Calculated properties

| crystal | method | energy relative to the starting structure [eV] |
|---|---|---|
| Si: the Si(001) surface with 1 Ge and 3 H added, structure 3a063d | PBEsol | 0.50 |